{"compound": "HfZrO4 (HZO)", "space_group": "P-1, no. 2", "system": "Li_{Hf}, an ordered alloy", "method": "hybrid DFT (HSE06)", "r_min(Li–O), charge state q = +1 [Å]": 1.90, "Li displacement from the ideal lattice site, charge state +1 [Å]": 0.79, "r_min(Li–O), charge state q = 0 [Å]": 1.91, "Li displacement from the ideal lattice site, charge state 0 [Å]": 0.54, "r_min(Li–O), charge state q = -1 [Å]": 1.96, "Li displacement from the ideal lattice site, charge state -1 [Å]": 0.33}
{"compound": "tetragonal BTO", "space_group": "P4mm, no. 99", "system": "Li_{Ba}", "method": "DFT (r2SCAN)", "remark": "the perfect host is probably unstable at 0 K", "r_min(Li–O), charge state q = +1 [Å]": 1.97, "Li displacement from the ideal lattice site, charge state +1 [Å]": 0.85, "r_min(Li–O), charge state q = -1 [Å]": 2.09, "Li displacement from the ideal lattice site, charge state -1 [Å]": 1.10}
{"compound": "cubic Sc2O3", "space_group": "Ia-3", "system": "Li on Sc's site, on the 8a site with 6 O neighbours at a mean 2.12 Å", "method": "DD-RSH-CAM", "r_min(Li–O), charge state q = +3 [Å]": 1.94, "Li displacement from the ideal lattice site, charge state +3 [Å]": 0.94, "r_min(Li–O), charge state q = +2 [Å]": 1.91, "Li displacement from the ideal lattice site, charge state +2 [Å]": 0.79, "r_min(Li–O), charge state q = -1 [Å]": 1.99, "Li displacement from the ideal lattice site, charge state -1 [Å]": 0.26}
{"compound": "magnesium zinc oxide (MgZnO2)", "space_group": "Pmc2_1, no. 26", "system": "Li_{Zn}, an ordered alloy", "method": "DD-RSH-CAM", "r_min(Li–O), charge state q = +1 [Å]": 1.86, "Li displacement from the ideal lattice site, charge state +1 [Å]": 0.29, "r_min(Li–O), charge state q = 0 [Å]": 1.90, "Li displacement from the ideal lattice site, charge state 0 [Å]": 0.37, "r_min(Li–O), charge state q = -1 [Å]": 1.99, "Li displacement from the ideal lattice site, charge state -1 [Å]": 0.01}